At the r²SCAN + SOC + Boltzmann transport with a constant mean free path level, orthorhombic Mo3CoB3 (space group Cmcm, No. 63) (r²SCAN geometry, a < b < c setting) (remark: the same calculation in r2SCAN missed its lab check; a component's sign depends on the scattering that is assumed) shows a normal Hall coefficient at 295 K (low field along a, negative for n-type conduction) of 1.75 ×10⁻¹⁰ m³/C, an ordinary low-field Hall coefficient R_H for B ∥ b at 295 K (negative for electrons) of 0.650 ×10⁻¹⁰ m³/C, a low-field ordinary R_H (295 K, H ∥ c) of -1.67 ×10⁻¹⁰ m³/C and a 295 K ordinary Hall coeff. (low field, avg. over directions, − for electrons, + for holes) of 0.243 ×10⁻¹⁰ m³/C. At the HSE06 + Boltzmann transport with a constant mean free path level, α-titanium silicon carbide (structure optimized with r2SCAN) (remark: the same calculation in r2SCAN missed its lab check) shows a normal Hall coefficient at 295 K (low field along a, negative for n-type conduction) of -2.79 ×10⁻¹⁰ m³/C, a low-field ordinary R_H (295 K, H ∥ c) of 1.30 ×10⁻¹⁰ m³/C and a 295 K ordinary Hall coeff. (low field, avg. over directions, − for electrons, + for holes) of -1.42 ×10⁻¹⁰ m³/C. At the r²SCAN + SOC + Boltzmann transport with a constant mean free path level, cubic Ni2NbSn (space group Fm-3m, No. 225) (structure optimized with r2SCAN) (remark: the same calculation in r2SCAN missed its lab check; the lattice has imaginary phonons at 295 K in one or more functionals) shows a weak-field ordinary Hall coefficient at 295 K of -3.18 ×10⁻¹⁰ m³/C. According to r²SCAN + SOC + Boltzmann transport with a constant relaxation time, Lu2Au2In (space group P4/mbm) (r2SCAN structure) (remark: the same calculation in r2SCAN missed its lab check on Hall coefficients for a constant mean free path; so anisotropic that a polycrystal's value can lie far from the mean) has a normal Hall coefficient at 295 K (low field along a, negative for n-type conduction) of 0.439 ×10⁻¹⁰ m³/C, a low-field ordinary R_H (295 K, H ∥ c) of -2.86 ×10⁻¹⁰ m³/C and a 295 K ordinary Hall coeff. (low field, avg. over directions, − for electrons, + for holes) of -0.661 ×10⁻¹⁰ m³/C. According to HSE06 + Boltzmann transport with a constant relaxation time, tetragonal SrIn4 (space group I4/mmm, No. 139) (structure optimized with r2SCAN) (remark: the same calculation in r2SCAN missed its lab check on Hall coefficients for a constant mean free path; so anisotropic that a polycrystal's value can lie far from the mean) has a normal Hall coefficient at 295 K (low field along a, negative for n-type conduction) of 1.82 ×10⁻¹⁰ m³/C, a low-field ordinary R_H (295 K, H ∥ c) of 8.48 ×10⁻¹⁰ m³/C and a 295 K ordinary Hall coeff. (low field, avg. over directions, − for electrons, + for holes) of 4.04 ×10⁻¹⁰ m³/C. At the HSE06 + Boltzmann transport with a constant relaxation time level, RbHg2 (space group Imma) (r2SCAN structure, axes a < b < c) (remark: the same calculation in r2SCAN missed its lab check on Hall coefficients for a constant mean free path) shows a normal Hall coefficient at 295 K (low field along a, negative for n-type conduction) of -5.38 ×10⁻¹⁰ m³/C, an ordinary low-field Hall coefficient R_H for B ∥ b at 295 K (negative for electrons) of -4.08 ×10⁻¹⁰ m³/C, a low-field ordinary R_H (295 K, H ∥ c) of -2.61 ×10⁻¹⁰ m³/C and a 295 K ordinary Hall coeff. (low field, avg. over directions, − for electrons, + for holes) of -4.02 ×10⁻¹⁰ m³/C. According to LAK + Boltzmann transport with a constant relaxation time, Nb2CS2 (space group R-3m) (r2SCAN structure) (remark: the same calculation in r2SCAN missed its lab check on Hall coefficients for a constant mean free path; without dispersion, so weakly bound layers or chains may lie too far apart; the mean Hall coefficient's sign depends on the scattering that is assumed; so anisotropic that a polycrystal's value can lie far from the mean) has a normal Hall coefficient at 295 K (low field along a, negative for n-type conduction) of 2.18 ×10⁻¹⁰ m³/C, a low-field ordinary R_H (295 K, H ∥ c) of -2.03 ×10⁻¹⁰ m³/C and a 295 K ordinary Hall coeff. (low field, avg. over directions, − for electrons, + for holes) of 0.775 ×10⁻¹⁰ m³/C. At the r²SCAN + SOC + Boltzmann transport with a constant relaxation time level, monoclinic Nb2Se3 (space group P2_1/m, No. 11) (structure optimized with r2SCAN, axes chosen so that c > a > b) (remark: the same calculation in r2SCAN missed its lab check on Hall coefficients for a constant mean free path; a component's sign depends on the scattering that is assumed; so anisotropic that a polycrystal's value can lie far from the mean) shows a 295 K ordinary Hall coeff. (low field, avg. over directions, − for electrons, + for holes) of 6.76 ×10⁻¹⁰ m³/C. At the LAK + Boltzmann transport with a constant mean free path level, tetragonal BaNi2P2 (space group I4/mmm, No. 139) (structure optimized with r2SCAN) (remark: the same calculation in r2SCAN missed its lab check; a component's sign depends on the scattering that is assumed; so anisotropic that a polycrystal's value can lie far from the mean) shows a normal Hall coefficient at 295 K (low field along a, negative for n-type conduction) of -1.13 ×10⁻¹⁰ m³/C, a low-field ordinary R_H (295 K, H ∥ c) of 0.374 ×10⁻¹⁰ m³/C and a 295 K ordinary Hall coeff. (low field, avg. over directions, − for electrons, + for holes) of -0.627 ×10⁻¹⁰ m³/C. At the HSE06 + Boltzmann transport with a constant mean free path level, Hf2Ag (space group I4/mmm) (r2SCAN structure) (remark: the same calculation in r2SCAN missed its lab check) shows a normal Hall coefficient at 295 K (low field along a, negative for n-type conduction) of 5.77 ×10⁻¹⁰ m³/C, a low-field ordinary R_H (295 K, H ∥ c) of 2.94 ×10⁻¹⁰ m³/C and a 295 K ordinary Hall coeff. (low field, avg. over directions, − for electrons, + for holes) of 4.82 ×10⁻¹⁰ m³/C. At the r²SCAN + Boltzmann transport with a constant relaxation time level, orthorhombic TaRuP (space group Pnma, No. 62) (structure optimized with r2SCAN, axes chosen so that c > a > b) (remark: this method missed its lab check on Hall coefficients for a constant mean free path; a component's sign depends on the scattering that is assumed; so anisotropic that a polycrystal's value can lie far from the mean) shows a normal Hall coefficient at 295 K (low field along a, negative for n-type conduction) of -0.108 ×10⁻¹⁰ m³/C, an ordinary low-field Hall coefficient R_H for B ∥ b at 295 K (negative for electrons) of -9.78 ×10⁻¹⁰ m³/C, a low-field ordinary R_H (295 K, H ∥ c) of -13.6 ×10⁻¹⁰ m³/C and a 295 K ordinary Hall coeff. (low field, avg. over directions, − for electrons, + for holes) of -7.84 ×10⁻¹⁰ m³/C. According to PBEsol + Boltzmann transport with a constant relaxation time, hexagonal SrIn3 (space group P6_3/mmc, No. 194) (structure optimized with r2SCAN) (remark: the same calculation in r2SCAN missed its lab check on Hall coefficients for a constant mean free path) has a normal Hall coefficient at 295 K (low field along a, negative for n-type conduction) of 0.971 ×10⁻¹⁰ m³/C, a low-field ordinary R_H (295 K, H ∥ c) of 6.45 ×10⁻¹⁰ m³/C and a 295 K ordinary Hall coeff. (low field, avg. over directions, − for electrons, + for holes) of 2.80 ×10⁻¹⁰ m³/C. According to r²SCAN + SOC + Boltzmann transport with a constant relaxation time, tetragonal YPd5Al2 (space group I4/mmm, No. 139) (structure optimized with r2SCAN) (remark: the same calculation in r2SCAN missed its lab check on Hall coefficients for a constant mean free path; the mean Hall coefficient's sign depends on the scattering that is assumed; so anisotropic that a polycrystal's value can lie far from the mean) has a normal Hall coefficient at 295 K (low field along a, negative for n-type conduction) of -5.40 ×10⁻¹⁰ m³/C, a low-field ordinary R_H (295 K, H ∥ c) of 0.841 ×10⁻¹⁰ m³/C and a 295 K ordinary Hall coeff. (low field, avg. over directions, − for electrons, + for holes) of -3.32 ×10⁻¹⁰ m³/C. According to PBEsol + Boltzmann transport with a constant relaxation time, C36 TiCr2 (space group P6_3/mmc, No. 194) (structure optimized with r2SCAN) (remark: the same calculation in r2SCAN missed its lab check on Hall coefficients for a constant mean free path; the mean Hall coefficient's sign depends on the scattering that is assumed) has a normal Hall coefficient at 295 K (low field along a, negative for n-type conduction) of 0.897 ×10⁻¹⁰ m³/C, a low-field ordinary R_H (295 K, H ∥ c) of 4.91 ×10⁻¹⁰ m³/C and a 295 K ordinary Hall coeff. (low field, avg. over directions, − for electrons, + for holes) of 2.23 ×10⁻¹⁰ m³/C. According to r²SCAN + Boltzmann transport with a constant mean free path, hexagonal MgGa2 (space group P6_3/mmc, No. 194) (structure optimized with r2SCAN) (remark: this method missed its lab check) has a normal Hall coefficient at 295 K (low field along a, negative for n-type conduction) of -5.12 ×10⁻¹⁰ m³/C, a low-field ordinary R_H (295 K, H ∥ c) of -3.42 ×10⁻¹⁰ m³/C and a 295 K ordinary Hall coeff. (low field, avg. over directions, − for electrons, + for holes) of -4.55 ×10⁻¹⁰ m³/C. At the PBEsol + Boltzmann transport with a constant mean free path level, WPt2 (space group Immm) (r2SCAN structure, axes a < b < c) (remark: the same calculation in r2SCAN missed its lab check; so anisotropic that a polycrystal's value can lie far from the mean) shows a normal Hall coefficient at 295 K (low field along a, negative for n-type conduction) of 2.48 ×10⁻¹⁰ m³/C, an ordinary low-field Hall coefficient R_H for B ∥ b at 295 K (negative for electrons) of 0.356 ×10⁻¹⁰ m³/C, a low-field ordinary R_H (295 K, H ∥ c) of 1.73 ×10⁻¹⁰ m³/C and a 295 K ordinary Hall coeff. (low field, avg. over directions, − for electrons, + for holes) of 1.52 ×10⁻¹⁰ m³/C.